DFT results

When LiYNiF6 (P42nm) is calculated with r2SCAN+U, the modulus of rigidity (G) is 29 GPa and the Young's modulus is 76 GPa.
When Sr2Ir2Sn (Immm) is calculated with r2SCAN+rVV10, the modulus of rigidity (G) is 39 GPa and the Young's modulus is 101 GPa.
We ran r²SCAN on K2Pb2Ge2O7 (P-3) and found that its modulus of rigidity (G) is 24 GPa and its Young's modulus is 61 GPa.
We ran r2SCAN+U on monoclinic sodium nickel cobalt oxide (NaNiCo3O8) (C2/m) and found that its modulus of rigidity (G) is 41 GPa and its Young's modulus is 101 GPa.
When L12 Mn3Sb (Pm-3m) is calculated with r²SCAN, the modulus of rigidity (G) is 43 GPa and the Young's modulus is 107 GPa.
When LuIr2 (Fd-3m) is calculated with r²SCAN, the modulus of rigidity (G) is 101 GPa and the Young's modulus is 264 GPa.
We ran PBEsol on rhombohedral Rh2Pd3 intermetallic (R-3m) and found that its modulus of rigidity (G) is 89 GPa and its Young's modulus is 238 GPa.
We ran r²SCAN on tetragonal scandium zirconium silicide (ScZr2Si2) (P4/mbm) and found that its modulus of rigidity (G) is 90 GPa and its Young's modulus is 217 GPa.
We ran r²SCAN on tetragonal Fe6CoAl intermetallic (P4/mmm) and found that its modulus of rigidity (G) is 91 GPa and its Young's modulus is 232 GPa.
When hexagonal NbSn intermetallic (P6_3/mmc) is calculated with r²SCAN, the modulus of rigidity (G) is 41 GPa and the Young's modulus is 109 GPa.
When monoclinic Be2Si2AsP3 (C2) is calculated with r2SCAN+rVV10, the modulus of rigidity (G) is 73 GPa and the Young's modulus is 176 GPa.
We ran r2SCAN+rVV10 on Ag2GaBO4 (Pc) and found that its modulus of rigidity (G) is 34 GPa and its Young's modulus is 94 GPa.
When chalcopyrite MgSnAs2 is calculated with r2SCAN+rVV10, the modulus of rigidity (G) is 25 GPa and the Young's modulus is 64 GPa.
When tetragonal scandium silicide (Sc3Si2) (P4/mbm) is calculated with r²SCAN, the modulus of rigidity (G) is 68 GPa and the Young's modulus is 165 GPa.
We ran r2SCAN+rVV10 on rhombohedral strontium dysprosium rhodium oxide (Sr3DyRhO6) (R-3c) and found that its modulus of rigidity (G) is 69 GPa and its Young's modulus is 174 GPa.
When tetragonal ordered Hf0.5Zr0.5C (P4/mmm) is calculated with r²SCAN, the modulus of rigidity (G) is 184 GPa and the Young's modulus is 438 GPa.
When orthorhombic magnesium zinc selenide (MgZn2Se3) (Imm2) is calculated with r2SCAN+rVV10, the modulus of rigidity (G) is 24 GPa and the Young's modulus is 64 GPa.
We ran r²SCAN on cubic AuGeTe (P2_13) and found that its modulus of rigidity (G) is 28 GPa and its Young's modulus is 76 GPa.
We ran r²SCAN on trigonal magnesium manganese fluoride (Mg2MnF6) (P-31m) and found that its modulus of rigidity (G) is 43 GPa and its Young's modulus is 113 GPa.
When monoclinic strontium tantalum nitride (Sr2TaN3) (C2/c) is calculated with r²SCAN, the modulus of rigidity (G) is 41 GPa and the Young's modulus is 104 GPa.
We ran r2SCAN+rVV10 on inverse spinel MgGa2O4 (Imma) and found that its modulus of rigidity (G) is 101 GPa and its Young's modulus is 260 GPa.
When hexagonal GdIrIn intermetallic (P-62m) is calculated with r²SCAN, the modulus of rigidity (G) is 38 GPa and the Young's modulus is 102 GPa.
We ran r²SCAN on antiperovskite Mn3PdN and found that its modulus of rigidity (G) is 77 GPa and its Young's modulus is 194 GPa.
We ran r²SCAN on Y2S (P4/nmm) and found that its modulus of rigidity (G) is 44 GPa and its Young's modulus is 109 GPa.